zirconium disilicide (space group Cmcm, no. 63), osmium-for-silicon substitution, lowest of the nonequivalent sites, elemental-reference or zero-vacancy-energy bounds for the rich limits, equilibrium with other compounds disregarded | r²SCAN (remark: not checked against measurements) | heat of solution of bulk osmium at the Zr-rich limit: 0.47 eV | heat of solution of bulk osmium at the Si-rich limit: 1.27 eV
a-InGaO (In:Ga = 2:1), O atom (neighbours Ga at 1.88 Å (which has 5 O), In at 2.11 Å (6 O), In at 2.11 Å (6 O); 3.14 Å from the defect) at interstitial H (charge -1; as H on metal; nearest metals In at 1.8 Å, Ga at 2.5 Å, Ga at 2.8 Å, Ga at 2.9 Å and Ga at 3.0 Å) | HSE06 on r2SCAN geometries (remark: such values missed their lab check; a learned potential made the glass; usually not the lowest form at this charge; includes a lasting rearrangement of the glass) | ¹⁷O quadrupole coupling C_Q (eQV_zz/h): 5.72 MHz | quadrupolar asymmetry: 0.18
bare In0.5Ga0.5As(110), F atom (bonded to Ga of the surface) of reacted SF6 (split into F3S (with no bond to the surface), F (on In), F (on As) and F (on Ga)), coverage 0.69 per nm² | r2SCAN ΔSCF on r2SCAN+rVV10 geometries (remark: not checked against measurements; the alloy is an ordered stand-in; other products may be lower) | chemical shift ΔEb of the fluorine 1s binding energy relative to fluorine bonded to sulfur in SF6 vapour: -5.89 eV | initial-state contribution to the F 1s core-level shift relative to F bonded to S in gas-phase SF6: -2.71 eV | final-state effect on the F 1s core-electron binding energy shift from F bonded to S in gaseous SF6: -3.18 eV
fluorine transfer to the surface (TaF5* → TaF4* + F*) on Si-terminated TaSi2(10-12) with an initial Si adatom density of 15.7 nm⁻², supercell area of 1.53 nm² | harmonic transition-state theory on rev-vdW-DF2 (remark: this method missed its lab check on clean surfaces' barriers; the layer has a lower arrangement that the search missed; the surface itself rearranges; the layer is metastable) | log10 of the reactive sticking probability at 300 °C: 0.0
iridium(IV) oxide (space group P42/mnm, no. 136), interstitial rhenium diffusion | r²SCAN | Bader charge of Re in the lowest-energy configuration: 2.33 e | Re magnetic moment in the lowest-energy configuration: 0.74 Bohr magnetons | relaxation volume in the lowest-energy state: 15.7 Å³ | shortest Re-O distance in the lowest-energy state: 1.88 Å | shortest Re-Ir distance in the lowest-energy state: 2.41 Å
clean monoclinic HfO2(-111) surface, one impact of a neutral 25 eV Ne atom, normal incidence, impact parameters 0.80 Å to O (1.2 Å deep) and 1.59 Å to Hf (1.2 Å deep), slab at 0 K, depth measured from the topmost host atom, positive inward | r2SCAN molecular dynamics (remark: one trajectory, not a mean) | projectile depth d(t = 0.8 fs): -2.42 Å | projectile depth d(t = 5 fs): -1.77 Å | projectile depth d(t = 9.2 fs): -1.12 Å | projectile depth d(t = 13.5 fs): -0.47 Å | projectile depth d(t = 18.3 fs): 0.16 Å | projectile depth d(t = 19.4 fs): 0.28 Å
OH-terminated α-cristobalite SiO2(101) with 4.9 single Si-OH groups per nm², band of the Si-O stretch of OH bonded to Si (mixed with the motion of the slab's own bonds; the higher in wavenumber of 2 such; 2 modes per cell) at the reacting site before the step O-HfCl3* + N2H4 → O-HfCl2(NHNH2)* + HCl (earlier: HfCl4 binds at O-H and loses Cl as HCl), 1.6 nm² surface cell | rev-vdW-DF2 (remark: not checked against measurements) | per-cell infrared absorption intensity for light polarized normal to the surface: 2.8 km/mol
titanium disilicide (space group Fddd, no. 70), interstitial iodine diffusion, slowest diffusion direction [010], axes ordered a ≤ b ≤ c, in the ground state I occupies the site of a kicked-out Si atom | PBEsol + harmonic transition-state theory on rescaled r2SCAN geometries and vibrations (remark: not checked against measurements; the small cell strains the interstitial, raising its energy; the small cell strains the saddle, raising its energy; one saddle of the network is mostly a move of host atoms, with an assumed prefactor; one hop wasn't confirmed by a DFT saddle, so a barrier may be higher; most of the impurity would be trapped at vacancies, so a measured diffusivity would be lower) | log10 of the diffusion coefficient in m²/s at 100 °C: -50.0 | log10 of the diffusion coefficient in m²/s at 400 °C: -30.9 | log10 of the diffusion coefficient in m²/s at 800 °C: -22.1 | diffusion activation energy Q (from the slope of the Arrhenius plot at 400 °C): 3.16 eV | log₁₀ of the diffusivity prefactor in m²/s at 400 °C: -7.3